Calculated properties

We ran r²SCAN on melilite-type Be2Sm2GeO7 (remark: signs depend on the cell's orientation) and found that its r63 (electronic contribution) is -0.09 pm/V and its r41 (electronic contribution) is -0.10 pm/V.

When AlCuSeS (I212121, no. 24) is calculated with r²SCAN (remark: signs depend on the cell's orientation), the r41 (electronic contribution) is -0.23 pm/V, the r52 (electronic contribution) is -0.23 pm/V and the r63 (electronic contribution) is -0.23 pm/V.

We ran r²SCAN and r²SCAN+rVV10 on MgAl2Se4 (I-42m) (remark: signs depend on the cell's orientation) and found that its r63 (electronic contribution) is 0.93 pm/V and its r41 (electronic contribution) is 0.99 pm/V.